DFT results

## gas-phase reaction GaCl2(NEtMe) → GaHCl2 + MeN=CHMe
transition-state theory on ωB97M(2)//PBE0-D3(BJ) results
remark: not checked against measurements
common logarithm of the unimolecular rate coefficient in the high-pressure limit (s⁻¹), 200 °C: -5.9
common logarithm of the unimolecular rate coefficient in the high-pressure limit (s⁻¹), 300 °C: -2.5
common logarithm of the unimolecular rate coefficient in the high-pressure limit (s⁻¹), 400 °C: -0.2